Simulation summary

c-silicon, Al_Si–Li_i complex, charge 0, C3v symmetry, atom: the defect's Al, with 4 Si and 1 Li as neighbours / r2SCAN meta-GGA / highest single-atom vibrational wavenumber with all other atoms frozen 414 1/cm / Einstein wavenumber along the intermediate principal axis (all other atoms fixed) 302 1/cm / ν̃_E (softest axis, all other atoms fixed) 299 1/cm
gas-phase formation of Ta(NH2)3I2 and HI from Ta(NH2)2I3 and NH3 by protonolysis / PBE0-D3(BJ)//ωB97X-D3(BJ) (remark: the same calculation in ωB97M-V missed its lab check on transition metals' reaction enthalpies) / ΔH of reaction at 298 K 44.6 kJ mol⁻¹
amorphous gallium-zinc oxide (1:1 Ga:Zn), Zn atom (bonded to 3 O; 2.98 Å from the defect) at an O vacancy (charge +2; the missing O was bonded to 2 Ga and 1 Zn; nearest metals Ga at 3.0 Å, Zn at 3.0 Å, Ga at 3.0 Å, Ga at 3.0 Å and Ga at 3.7 Å) / r2SCAN meta-GGA (remark: such values missed their lab check; a learned potential made the glass; includes a lasting rearrangement of the glass) / ⁶⁷Zn quadrupolar coupling constant C_Q 44.0 MHz / EFG asymmetry parameter η 0.21
reaction Rh(MeCp)(chd)* → Rh(chd)* + (MeCp)* on Rh(100), chd: 1,3-cyclohexadiene / rev-vdW-DF2 (remark: this method puts whole depositions too far uphill; an adsorbed state has a lower form, perhaps behind a barrier) / reaction energy at infinite separation of the adsorbed species -2.93 eV
amorphous gallium-zinc oxide (1:2 Ga:Zn), O atom (neighbours Ga at 1.86 Å (which has 4 O), Ga at 1.87 Å (4 O), Zn at 1.96 Å (4 O)), pristine, quenched model 5, 1 eV broadening, energies calibrated against the measured ZnO peak / r2SCAN with half a core hole (remark: not checked against measurements; a learned potential made the glass) / O K-edge absorption cross section at the 1st of 2 peaks 0.93 Mb / O K-edge XAS peak cross-section (peak 2 of 2) 1.43 Mb
amorphous In-Zn oxide (In:Zn = 5:1), O atom (neighbours In at 2.08 Å (which has 6 O), In at 2.09 Å (5 O), In at 2.17 Å (5 O); 2.35 Å from the defect) at interstitial H (charge -1; as H on metal; nearest metals Zn at 1.7 Å, In at 1.9 Å, In at 2.3 Å, In at 3.1 Å and In at 3.4 Å) / HSE06 ΔSCF on r2SCAN geometries (remark: not checked against measurements; a learned potential made the glass; usually not the lowest form at this charge; without the cell's charged background, about 0.2 eV higher per unit of positive charge) / O 1s chemical shift in binding energy, referenced to the average of all O sites in the defect-free film -0.45 eV
wurtzite AlN (space group P63mc), Ti on Al's site next to Zr on Al's site, charge +1, spin 1/2, about Cs symmetry, nucleus: Al with 4 N at 1.87 to 1.90 Å, 2.96 Å from the atom with the most spin, mean of 2 alike / r2SCAN on HSE06 geometries (remark: the isotropic part lacks core polarization) / ²⁷Al isotropic hyperfine coupling constant 3.67 MHz / ²⁷Al anisotropic hyperfine constant b (A∥ = a + 2b) 0.56 MHz
bare wurtzite ZnO(10-10), F atom (in FN; bonded to N) of reacted NF3 (split into FN (on O) and 2 × F (on Zn)), coverage 0.75 per nm² / r2SCAN on r2SCAN+rVV10 geometries (remark: other products may be lower; less sure, as electrons probably drifted into a level that the hole pulls down) / Bader charge on core-ionised F, counting the hole's positive charge 0.15 e / adsorbate Bader electron gain in the core-hole state (overstates charge transfer) 0.53
monoclinic gallium oxide, Li_Ga–Va_O complex, charge +1, spin 1/2, on the Ga site with 4 O at a mean 1.84 Å and the O site with 3 Ga at a mean 1.91 Å, about C1 symmetry, nucleus: Ga with 6 O at 1.92 to 2.07 Å, 2.03 Å from the atom with the most spin / PBEsol on HSE06 geometries / e²qQ/h for ⁶⁹Ga -8.19 MHz / net spin within the atom's Voronoi cell -0.005 electrons
rock-salt PbSe (space group Fm-3m), Pd on Pb's site / r2SCAN+rVV10 (remark: this charge state isn't settled) / Pd–Se nearest-neighbour bond length for charge 0 2.57 angstrom / displacement of Pd from the lattice site in charge state 0 0.01 angstrom / Pd–Se nearest-neighbour bond length for charge -2 2.54 angstrom / displacement of Pd from the lattice site in charge state -2 1.60 angstrom
the reaction Al(C2H5)3* → Al(C2H5)2* + C2H5* on Al/Ni-terminated NiAl(110) precovered with 3.0 (EtCp) per nm², 1.64 nm² cell / harmonic transition-state theory on rev-vdW-DF2 (remark: this method missed its lab check on clean surfaces' barriers; may be too fast, as any rise to the separated fragments isn't counted) / log10 of the reactive sticking probability at 300 °C, assuming no blocking by the layer -12.1
one B atom on free-standing monolayer h-BN with a four-atom hole (one B and its three neighbours) / r2SCAN+rVV10 (remark: bonds of the sheet break open; only between two bound sites, not for getting free; leaving the opening costs more; changing places with one of the sheet's atoms may be far easier) / zero-point energy correction to the permeation barrier from the adsorption site -0.01 eV
dissociation of adsorbed C2H5 into C2H4* and H* on Al-terminated ZrAl3(110) (D0₂₃ structure) / rev-vdW-DF2 (remark: not checked against measurements) / reaction energy at infinite separation of the adsorbed species 0.09 eV
amorphous indium-zinc oxide (2:1 In:Zn), In atom (bonded to 6 O at 2.14 to 2.26 Å), defect-free, melt-quenched sample 6 / HSE06 on r2SCAN geometries (remark: such values missed their lab check, which had only other elements; a learned potential made the glass; the sign means little, as η is near 1) / ¹¹⁵In quadrupolar coupling constant C_Q 183 MHz
amorphous indium-zinc oxide (1:2 In:Zn), Zn atom (bonded to 4 O; 3.77 Å from the defect) at two interstitial H from a split H2 (charge 0; as one H on metal and a hydroxyl; the metals nearest to either H are Zn at 1.6 Å, Zn at 2.4 Å, Zn at 2.4 Å, Zn at 2.5 Å and In at 2.6 Å) / LAK on r2SCAN geometries (remark: such values missed their lab check; a learned potential made the glass) / ⁶⁷Zn quadrupolar coupling constant C_Q 16.5 MHz
transition state of the gas-phase protolysis Rh(CH2CHCHCH2)Cp + HBr → Rh(CH2CHCHCH2)Br + CpH, singlet reaction channel / ωB97X-D3(BJ) / interatomic distance R(Rh-C) of the cleaving bond 2.20 angstrom / bond order (Mayer) of the Rh–C bond undergoing cleavage 1.86 / interatomic distance R(H-Br) of the cleaving bond 2.14 angstrom / bond order (Mayer) of the H–Br bond undergoing cleavage 0.28 / Rh-Br distance (forming bond) 3.63 angstrom / Mayer bond index for the forming Rh-Br bond 0.11